First-principles data

In5GaS8 in I-4, +1% uniaxial strain along [110] / v2-sregTM / mean density of states in a window of roughly ±0.4 eV centred on E_F: 0.259 states/eV per atom
LaRu2SiGeN in I4mm / BEEF-vdW / mean density of states in a window of roughly ±0.4 eV centred on E_F: 0.482 states/eV per atom
In3NSb2 in #156 / MS1 / mean density of states in a window of roughly ±0.4 eV centred on E_F: 0.170 states/eV per atom
CoNi5 in P2/m / r2SCAN / mean density of states in a window of roughly ±0.4 eV centred on E_F: 1.061 states/eV per atom / spin polarization near the Fermi level: -75.30 % / largest normal-mode wavenumber at the simulation cell's Brillouin-zone center: 300.0 cm⁻¹ / largest local magnetic moment (spin contribution): 1.990 Bohr magnetons
Mo2Ti2Se5Te3 in #156, (0001) plane strained biaxially by +3%, remaining dimensions unchanged / SCAN / mean density of states in a window of roughly ±0.4 eV centred on E_F: 0.319 states/eV per atom
Pd3Au in R-3m / r2SCAN+SOC / mean density of states in a window of roughly ±0.4 eV centred on E_F: 1.292 states/eV per atom
tungsten molybdenum aluminum carbide WMo2AlC2 in #194 / HSE06 / mean density of states in a window of roughly ±0.4 eV centred on E_F: 0.559 states/eV per atom
intermetallic MoWPt10 in #12 / AM05 / mean density of states in a window of roughly ±0.4 eV centred on E_F: 0.993 states/eV per atom
intermetallic Nb9Fe2Ru in #12, biaxially strained by +2% in the (001) plane / PBEsol / mean density of states in a window of roughly ±0.4 eV centred on E_F: 0.823 states/eV per atom / E_strained − E_unstrained: 11.08 meV atom⁻¹ / mean in-plane stress (negative in compression): 5.429 GPa
La6As2PSb3 in C2/m / PBEsol / mean density of states in a window of roughly ±0.4 eV centred on E_F: 0.231 states/eV per atom
Mn3NiN in P-4m2 / AM05 / mean density of states in a window of roughly ±0.4 eV centred on E_F: 0.959 states/eV per atom / largest local magnetic moment (spin contribution): 2.419 Bohr magnetons
intermetallic Ta4Ni3 in #191 / PBEsol / mean density of states in a window of roughly ±0.4 eV centred on E_F: 0.911 states/eV per atom / arithmetic mean of the Voigt and Reuss shear moduli: 125.5 GPa / Hill Young's modulus E_H: 318.4 GPa / stiffness matrix element C11: 425.2 GPa / stiffness matrix element C12: 135.3 GPa / stiffness matrix element C13: 121.7 GPa
barium strontium indium oxide BaSrIn2O6 in #225 / TPSS / mean density of states in a window of roughly ±0.4 eV centred on E_F: 0.862 states/eV per atom
intermetallic Ti4Co7Ni in #10 / PBEsol / mean density of states in a window of roughly ±0.4 eV centred on E_F: 1.382 states/eV per atom / arithmetic mean of the Voigt and Reuss shear moduli: 119.4 GPa / Hill Young's modulus E_H: 304.9 GPa / largest normal-mode wavenumber at the simulation cell's Brillouin-zone center: 397.9 cm⁻¹ / polycrystalline Poisson's ratio ν (Hill average): 0.277 / v_L (polycrystal): 7.049 km/s
Mg8Cu2AlZn in P422 / PBEsol / mean density of states in a window of roughly ±0.4 eV centred on E_F: 0.366 states/eV per atom
iron sulfide FeS in #129 / LDA / mean density of states in a window of roughly ±0.4 eV centred on E_F: 0.656 states/eV per atom
intermetallic RuRh2In3 in #123 / HISS / mean density of states in a window of roughly ±0.4 eV centred on E_F: 0.205 states/eV per atom
zirconium tin platinum selenide ZrSnPt3Se10 in #156, at 6 GPa / HSE06+D3(BJ) / mean density of states in a window of roughly ±0.4 eV centred on E_F: 0.092 states/eV per atom
gold tin bismuth antimonide Au3Sn6Bi2Sb in #12 / r2SCAN / mean density of states in a window of roughly ±0.4 eV centred on E_F: 0.463 states/eV per atom / largest normal-mode wavenumber at the simulation cell's Brillouin-zone center: 122.8 cm⁻¹ / mixing energy relative to AuSn2Sb and AuSn2Bi in the R-3m structure: 0.814 meV atom⁻¹
Zn2SrGeSi in #42 / PBEsol / mean density of states in a window of roughly ±0.4 eV centred on E_F: 0.222 states/eV per atom
intermetallic Nb4AgPd in #65 / PBEsol / mean density of states in a window of roughly ±0.4 eV centred on E_F: 0.665 states/eV per atom / largest normal-mode wavenumber at the simulation cell's Brillouin-zone center: 244.3 cm⁻¹ / mixing energy relative to Nb2Pd and Nb2Ag in the Fmmm structure: -2.334 meV atom⁻¹
zirconium silicide Zr2Si in #140 / PBEsol / mean density of states in a window of roughly ±0.4 eV centred on E_F: 0.586 states/eV per atom
intermetallic MnCo2Al3 in #65 / PBEsol+SOC (remark: not the ground state) / mean density of states in a window of roughly ±0.4 eV centred on E_F: 0.858 states/eV per atom / largest local magnetic moment (spin contribution): 2.050 Bohr magnetons / maximum absolute site-resolved orbital moment m_orb: 0.056 Bohr magnetons
La6N4TeS in #12 / LDA / mean density of states in a window of roughly ±0.4 eV centred on E_F: 0.211 states/eV per atom